Within harmonic transition-state theory on r²SCAN+rVV10//rev-vdW-DF2, the H-transfer step from adsorbed SiHBr₂ to the Mo(111) surface, SiHBr₂* → SiBr₂* + H* (remark: the same calculation in rev-vdW-DF2 missed its lab check on barriers; the path may rise further; only an estimate, as no saddle converged; further bonds break past the saddle) is found to have a log₁₀ of the forward rate constant kf (s⁻¹) at 200 °C of 10.9, a log₁₀ of the forward rate constant kf (s⁻¹) at 300 °C of 11.4, a log₁₀ of the forward rate constant kf (s⁻¹) at 400 °C of 11.7 and a 300 °C reverse rate constant per site at unit coverages, log10(k/s⁻¹) of 7.9. Within harmonic transition-state theory on optB88-vdW//rev-vdW-DF2, the reaction SiH2Cl2* → SiHCl2* + H* on Si-terminated CoSi2(111) (remark: the same calculation in rev-vdW-DF2 missed its lab check on barriers; the saddle is mainly another motion than the bond's breaking) is found to have a log₁₀ of the forward rate constant kf (s⁻¹) at 200 °C of 8.2, a log₁₀ of the forward rate constant kf (s⁻¹) at 300 °C of 8.9, a log₁₀ of the forward rate constant kf (s⁻¹) at 400 °C of 9.4, a 300 °C reverse rate constant per site at unit coverages, log10(k/s⁻¹) of 1.9 and a log10 of the reactive sticking coefficient at 300 °C of -3.3. Within harmonic transition-state theory on rev-vdW-DF2, the reaction Ni(PF3)2* → Ni(PF3)* + PF3* on Si-terminated NiSi2(111) (remark: this method missed its lab check on barriers) is found to have a log₁₀ of the forward rate constant kf (s⁻¹) at 200 °C of 2.5, a log₁₀ of the forward rate constant kf (s⁻¹) at 300 °C of 4.3, a log₁₀ of the forward rate constant kf (s⁻¹) at 400 °C of 5.5 and a 300 °C reverse rate constant per site at unit coverages, log10(k/s⁻¹) of 2.8. Within harmonic transition-state theory on RPBE//rev-vdW-DF2, the reaction CH3CH(CH2)CH3* → CH3CH(CH)CH3* + H* on Al/Ni-terminated NiAl(110) is found to have a log₁₀ of the forward rate constant kf (s⁻¹) at 200 °C of 4.5, a log₁₀ of the forward rate constant kf (s⁻¹) at 300 °C of 5.9, a log₁₀ of the forward rate constant kf (s⁻¹) at 400 °C of 7.0 and a 300 °C reverse rate constant per site at unit coverages, log10(k/s⁻¹) of 9.1. Within harmonic transition-state theory on RPBE//rev-vdW-DF2, the step in which adsorbed Al(C₂H₅)₃ and adsorbed CoCl₂ react to give adsorbed Al(C₂H₅)₃Cl and adsorbed CoCl on Al/Co-terminated CoAl(110) (remark: only an estimate, as no saddle converged) is found to have a 200 °C forward rate constant per site at unit coverages, log10(k/s⁻¹) of 11.2, a 300 °C forward rate constant per site at unit coverages, log10(k/s⁻¹) of 11.3 and a 400 °C forward rate constant per site at unit coverages, log10(k/s⁻¹) of 11.4. Within harmonic transition-state theory on optB88-vdW//rev-vdW-DF2, the H-transfer step from adsorbed COOH to the Ru(0001) surface, COOH* → CO₂* + H* (remark: the same calculation in rev-vdW-DF2 missed its lab check on barriers) is found to have a log₁₀ of the forward rate constant kf (s⁻¹) at 200 °C of 4.0, a log₁₀ of the forward rate constant kf (s⁻¹) at 300 °C of 5.6, a log₁₀ of the forward rate constant kf (s⁻¹) at 400 °C of 6.7 and a 300 °C reverse rate constant per site at unit coverages, log10(k/s⁻¹) of 3.8. Within harmonic transition-state theory on r²SCAN+rVV10//rev-vdW-DF2, the O-transfer step from adsorbed HCO to the Cu(111) surface, HCO* → CH* + O* (remark: the same calculation in rev-vdW-DF2 missed its lab check on barriers) is found to have a log₁₀ of the forward rate constant kf (s⁻¹) at 200 °C of -2.6, a log₁₀ of the forward rate constant kf (s⁻¹) at 300 °C of 0.0, a log₁₀ of the forward rate constant kf (s⁻¹) at 400 °C of 1.8 and a 300 °C reverse rate constant per site at unit coverages, log10(k/s⁻¹) of 4.0. Within harmonic transition-state theory on r²SCAN+rVV10//rev-vdW-DF2, dissociation of adsorbed SiCl₃F into adsorbed SiCl₂F and an adsorbed Cl atom on Si-terminated PtSi(011) (axes b < a < c) (remark: the same calculation in rev-vdW-DF2 missed its lab check on barriers) is found to have a log₁₀ of the forward rate constant kf (s⁻¹) at 200 °C of 7.7, a log₁₀ of the forward rate constant kf (s⁻¹) at 300 °C of 8.5, a log₁₀ of the forward rate constant kf (s⁻¹) at 400 °C of 9.0, a 300 °C reverse rate constant per site at unit coverages, log10(k/s⁻¹) of -5.5 and a log10 of the reactive sticking coefficient at 300 °C of -4.3. the F-transfer step from adsorbed PFO to the Rh(211) surface, PFO* → PO* + F* was studied in harmonic transition-state theory on r²SCAN+rVV10//rev-vdW-DF2 (remark: the same calculation in rev-vdW-DF2 missed its lab check on barriers; the slab's lower magnetic state isn't used), where its log₁₀ of the forward rate constant kf (s⁻¹) at 200 °C equals 5.1, its log₁₀ of the forward rate constant kf (s⁻¹) at 300 °C equals 6.5, its log₁₀ of the forward rate constant kf (s⁻¹) at 400 °C equals 7.5 and its 300 °C reverse rate constant per site at unit coverages, log10(k/s⁻¹) equals 2.4. Al(CH₃CH(CH₂)CH₃)3(ad) + Ti(CH₃)Cl₃(ad) → Al(CH₃CH(CH₂)CH₃)3Cl(ad) + Ti(CH₃)Cl₂(ad) on γ-TiAl(110) (Al-terminated) was studied in harmonic transition-state theory on rev-vdW-DF2 (remark: this method missed its lab check on barriers; the saddle is only one stage's, and another may be higher; DFT didn't follow the whole path), where its 200 °C forward rate constant per site at unit coverages, log10(k/s⁻¹) equals 9.3, its 300 °C forward rate constant per site at unit coverages, log10(k/s⁻¹) equals 10.3, its 400 °C forward rate constant per site at unit coverages, log10(k/s⁻¹) equals 10.9 and its 300 °C reverse rate constant per site at unit coverages, log10(k/s⁻¹) equals 11.2. Within harmonic transition-state theory on r²SCAN+rVV10//rev-vdW-DF2, the reaction TaHCl4* → TaCl4* + H* on Al-terminated Al3Ta(110) (remark: the same calculation in rev-vdW-DF2 missed its lab check on barriers) is found to have a log₁₀ of the forward rate constant kf (s⁻¹) at 200 °C of 9.6, a log₁₀ of the forward rate constant kf (s⁻¹) at 300 °C of 10.2 and a log₁₀ of the forward rate constant kf (s⁻¹) at 400 °C of 10.6. dissociation of adsorbed CH₃CNC(CH₃)NC(CH₂)CH₂ into adsorbed CH₂C(CH₂)NC(CH₃)NCCH₂ and an adsorbed H atom on Ni-terminated δ-Ni₂Si(100) (axes b < a < c) was studied in harmonic transition-state theory on RPBE//rev-vdW-DF2, where its log₁₀ of the forward rate constant kf (s⁻¹) at 200 °C equals 3.0, its log₁₀ of the forward rate constant kf (s⁻¹) at 300 °C equals 4.6, its log₁₀ of the forward rate constant kf (s⁻¹) at 400 °C equals 5.7 and its 300 °C reverse rate constant per site at unit coverages, log10(k/s⁻¹) equals 7.5. the reaction H2* + Cl* → HCl* + H* on Al-terminated θ-CuAl2(001) was studied in harmonic transition-state theory on RPBE//rev-vdW-DF2, where its 200 °C forward rate constant per site at unit coverages, log10(k/s⁻¹) equals -6.4, its 300 °C forward rate constant per site at unit coverages, log10(k/s⁻¹) equals -3.7, its 400 °C forward rate constant per site at unit coverages, log10(k/s⁻¹) equals -1.8 and its 300 °C reverse rate constant per site at unit coverages, log10(k/s⁻¹) equals 9.9. Within harmonic transition-state theory on RPBE//rev-vdW-DF2, the elementary step Ir(CH₂CHCH₂)₂* + O* → Ir(CH₂CHCH₂)(CH₂CHCH)* + OH* on Ir(211) is found to have a 200 °C forward rate constant per site at unit coverages, log10(k/s⁻¹) of -3.5, a 300 °C forward rate constant per site at unit coverages, log10(k/s⁻¹) of -0.7, a 400 °C forward rate constant per site at unit coverages, log10(k/s⁻¹) of 1.3 and a 300 °C reverse rate constant per site at unit coverages, log10(k/s⁻¹) of -0.8. the H-transfer step from adsorbed WO(OH)Cl₂ to the W(110) surface, WO(OH)Cl₂* → WO₂Cl₂* + H* was studied in harmonic transition-state theory on r²SCAN+rVV10//rev-vdW-DF2 (remark: the same calculation in rev-vdW-DF2 missed its lab check on barriers), where its log₁₀ of the forward rate constant kf (s⁻¹) at 200 °C equals 7.7, its log₁₀ of the forward rate constant kf (s⁻¹) at 300 °C equals 8.5 and its log₁₀ of the forward rate constant kf (s⁻¹) at 400 °C equals 9.1. MoCl₃(ads) → MoCl₂(ads) + Cl(ads) on tetragonal MoSi₂(110) (Mo/Si termination) was studied in harmonic transition-state theory on r²SCAN+rVV10//rev-vdW-DF2 (remark: the same calculation in rev-vdW-DF2 missed its lab check on barriers; no saddle, and the path may rise further), where its log₁₀ of the forward rate constant kf (s⁻¹) at 200 °C equals 11.8, its log₁₀ of the forward rate constant kf (s⁻¹) at 300 °C equals 11.9, its log₁₀ of the forward rate constant kf (s⁻¹) at 400 °C equals 12.0 and its 300 °C reverse rate constant per site at unit coverages, log10(k/s⁻¹) equals 11.9. Within harmonic transition-state theory on rev-vdW-DF2, the reaction chain-C6* → 2 CCC* on Si-terminated MnP-type RhSi(011) (axes b < a < c) (chain-C6: a chain of bare carbon atoms) (remark: this method missed its lab check on barriers) is found to have a log₁₀ of the forward rate constant kf (s⁻¹) at 200 °C of 0.0, a log₁₀ of the forward rate constant kf (s⁻¹) at 300 °C of 2.2, a log₁₀ of the forward rate constant kf (s⁻¹) at 400 °C of 3.8 and a 300 °C reverse rate constant per site at unit coverages, log10(k/s⁻¹) of 9.8. scission of surface-bound SiCl(CH₃)₂ into surface-bound SiClCH₃ and CH₃ on Ni(111) was studied in harmonic transition-state theory on optB88-vdW//rev-vdW-DF2 (remark: the same calculation in rev-vdW-DF2 missed its lab check on barriers), where its log₁₀ of the forward rate constant kf (s⁻¹) at 200 °C equals 6.0, its log₁₀ of the forward rate constant kf (s⁻¹) at 300 °C equals 7.1, its log₁₀ of the forward rate constant kf (s⁻¹) at 400 °C equals 7.9 and its 300 °C reverse rate constant per site at unit coverages, log10(k/s⁻¹) equals 7.2. the reaction NH₂* + O* → NH* + OH* on Al-terminated Al₃Ti(110) was studied in harmonic transition-state theory on rev-vdW-DF2 (remark: this method missed its lab check on barriers), where its 200 °C forward rate constant per site at unit coverages, log10(k/s⁻¹) equals 5.5, its 300 °C forward rate constant per site at unit coverages, log10(k/s⁻¹) equals 6.7, its 400 °C forward rate constant per site at unit coverages, log10(k/s⁻¹) equals 7.6 and its 300 °C reverse rate constant per site at unit coverages, log10(k/s⁻¹) equals 11.1. Within harmonic transition-state theory on optB88-vdW//rev-vdW-DF2, the decomposition of surface-bound SiFCH₃ to surface-bound CH₃ and SiF on silicon-terminated C54-TiSi₂(111) (remark: the same calculation in rev-vdW-DF2 missed its lab check on barriers; the surface itself rearranges) is found to have a log₁₀ of the forward rate constant kf (s⁻¹) at 200 °C of -3.2, a log₁₀ of the forward rate constant kf (s⁻¹) at 300 °C of -0.5, a log₁₀ of the forward rate constant kf (s⁻¹) at 400 °C of 1.4 and a 300 °C reverse rate constant per site at unit coverages, log10(k/s⁻¹) of 5.3. Within harmonic transition-state theory on r²SCAN+rVV10//rev-vdW-DF2, SiH₂Cl(a) → SiHCl(a) + H(a) on the (110) face of CsCl-prototype RuSi terminated by both Ru and Si (remark: the same calculation in rev-vdW-DF2 missed its lab check on barriers) is found to have a log₁₀ of the forward rate constant kf (s⁻¹) at 200 °C of 7.5, a log₁₀ of the forward rate constant kf (s⁻¹) at 300 °C of 8.6, a log₁₀ of the forward rate constant kf (s⁻¹) at 400 °C of 9.4 and a 300 °C reverse rate constant per site at unit coverages, log10(k/s⁻¹) of 10.3. Within harmonic transition-state theory on RPBE//rev-vdW-DF2, the reaction Ta(NH3)Cp(CO)* → TaCp(CO)* + NH3* on N-terminated ε-TaN(10-11) (remark: the barrier may be far too high, as the path may not begin at the reactant's lowest pose) is found to have a log₁₀ of the forward rate constant kf (s⁻¹) at 200 °C of 13.0, a log₁₀ of the forward rate constant kf (s⁻¹) at 300 °C of 13.1, a log₁₀ of the forward rate constant kf (s⁻¹) at 400 °C of 13.1 and a 300 °C reverse rate constant per site at unit coverages, log10(k/s⁻¹) of -0.8. Within harmonic transition-state theory on rev-vdW-DF2, the surface step SiHOC(CH₃)(CHC(CH₃)(O))* → acac* + SiH* on the Co/Si-terminated CoSi(100) surface (acac: acetylacetonate) (remark: this method missed its lab check on barriers; the barrier may be too low, as DFT didn't follow the whole path) is found to have a log₁₀ of the forward rate constant kf (s⁻¹) at 200 °C of 1.8, a log₁₀ of the forward rate constant kf (s⁻¹) at 300 °C of 3.9, a log₁₀ of the forward rate constant kf (s⁻¹) at 400 °C of 5.4 and a 300 °C reverse rate constant per site at unit coverages, log10(k/s⁻¹) of 6.4. Within harmonic transition-state theory on r²SCAN+rVV10//rev-vdW-DF2, the reaction MoCl4* + H* → MoCl3* + HCl* on Mo/N-terminated β-Mo2N(001) (remark: the same calculation in rev-vdW-DF2 missed its lab check on barriers; may include the slab's own magnetism; only an estimate, as no saddle converged) is found to have a 200 °C forward rate constant per site at unit coverages, log10(k/s⁻¹) of -15.7, a 300 °C forward rate constant per site at unit coverages, log10(k/s⁻¹) of -10.5, a 400 °C forward rate constant per site at unit coverages, log10(k/s⁻¹) of -6.7 and a 300 °C reverse rate constant per site at unit coverages, log10(k/s⁻¹) of 11.1.